Q: What does hybrid DFT (HSE06) give for tetragonal Al5Sr2Zn3 [#115] (remark: doubtful)?
A: The density of states within about 0.2 eV of the Fermi energy is 0.302 states/eV per atom.